DFT results

| Crystal | Method | Remark | Rate per path of descending the step by a hop (25 °C) [s⁻¹] | Rate per path of descending the step by a hop (100 °C) [s⁻¹] | Rate per path of descending the step by a hop (250 °C) [s⁻¹] | Rate per path of descending the step by a hop (400 °C) [s⁻¹] |
|---|---|---|---|---|---|---|
| single Rh adatom at an Sb-substituted A-type step of Rh(111), with every second edge atom replaced by Sb | transition-state theory on r²SCAN+rVV10 with PBEsol's prefactor | this method missed its lab check on barriers; the adatom is metastable, as it's lower once it enters or rearranges the surface; the slab's magnetism may be an artefact; the added element's arrangement is assumed | 33 | 5200 | 1.6e+06 | 4e+07 |
| stepped Ir(100) surface with a single Ru adatom at a close-packed step | transition-state theory on RPBE with r²SCAN+rVV10's prefactor | the same calculation in r2SCAN+rVV10 missed its lab check on barriers; functionals disagree on its spin | 2.2e-10 | 6.3e-06 | 0.75 | 490 |
| single Cu adatom at a B-type step on Cu(111) with Zn in every other edge site | transition-state theory on RPBE with r²SCAN+rVV10's prefactor | the same calculation in r2SCAN+rVV10 missed its lab check on barriers; the added element's arrangement is assumed | 88000 | 2.7e+06 | 1.3e+08 | 1.2e+09 |
| single Ru adatom at an A step (square microfacet) of Ru(0001) whose edge carries Sb in every third site | transition-state theory on PBEsol | the same calculation in r2SCAN+rVV10 missed its lab check on barriers; the adatom is metastable, as it's lower once it enters or rearranges the surface; functionals disagree on its spin; the added element's arrangement is assumed | 6.5e-06 | 0.025 | 300 | 55000 |
| a single Mo adatom at a close-packed step, with Ta in every second site of its edge, of Mo(110) | transition-state theory on PBEsol with r²SCAN+rVV10's prefactor | the same calculation in r2SCAN+rVV10 missed its lab check on barriers; the added element's arrangement is assumed | 6.5e-25 | 1.6e-17 | 4.3e-09 | 0.00020 |